- Mg2SnGeO6 [R3, No. 146], neutral V_Sn center, 40-atom cell: revPBE+D3 net spin magnetic moment per cell 4 Bohr magnetons, maximum local spin moment 0.370 Bohr magnetons
- HfZrSnSe6 [P3m1, No. 156], In_Zr center, 1 in 4: PBE+D3(BJ) (remark: doubtful) net spin magnetic moment per cell 0.156 Bohr magnetons, maximum local spin moment 0.008 Bohr magnetons
- HfSn3O8 [Pmmm, No. 47], neutral V_Sn center (site 3 of 3), 24-atom cell: GGA-PBEsol net spin magnetic moment per cell 3.99 Bohr magnetons, maximum local spin moment 0.469 Bohr magnetons
- InAlN2 [P3m1], C substituting for N (site 5 of 6), 16.7% C: r2SCAN+rVV10 (remark: doubtful) net spin magnetic moment per cell 0.235 Bohr magnetons, maximum local spin moment 0.120 Bohr magnetons
- Ta2O5 [Cmmm, No. 65], Cl_O center (site 3 of 3), under +1.5% of biaxial strain in the (001) plane, 1 in 20: GGA-PBE (remark: doubtful) net spin magnetic moment per cell 0.441 Bohr magnetons, maximum local spin moment 0.037 Bohr magnetons
- SiSn [F-43m], neutral Sn vacancy, 32-atom cell: GGA-PBEsol (remark: doubtful: the moment doesn't fit the electron count, so bands are partly filled on this k-mesh) net spin magnetic moment per cell 0.538 Bohr magnetons, maximum local spin moment 0.019 Bohr magnetons
- FePI [Pmn21, No. 31], neutral V_Fe center, 24-atom cell: DFT-LDA (remark: doubtful: the moment doesn't fit the electron count, so bands are partly filled on this k-mesh) net spin magnetic moment per cell 1.695 Bohr magnetons, maximum local spin moment 0.364 Bohr magnetons
- GaAlAs2 [P3m1, No. 156], Ti_Ga center (site 3 of 3), 1 in 9: GGA-PBE (remark: doubtful) net spin magnetic moment per cell 0.999 Bohr magnetons
- YSc2InN4 [I-4m2, No. 119], Si_N center (next to 2 In, 3 Sc and 1 Y), 1 in 16: DFT-LDA (remark: doubtful) net spin magnetic moment per cell 0.333 Bohr magnetons, maximum local spin moment 0.143 Bohr magnetons
- Na3SbO4 [P-43n, No. 218], Ge_Sb center, 1 in 4: r²SCAN net spin magnetic moment per cell 1 Bohr magnetons, maximum local spin moment 0.196 Bohr magnetons
- Ge, neutral Ge_i center, 32-atom cell: GGA-PBEsol (remark: doubtful) net spin magnetic moment per cell 0.208 Bohr magnetons, maximum local spin moment 0.022 Bohr magnetons
- InAlO3 [C2/m, No. 12], neutral V_In center, 30-atom cell: PBE+D3(BJ) net spin magnetic moment per cell 3 Bohr magnetons, maximum local spin moment 0.638 Bohr magnetons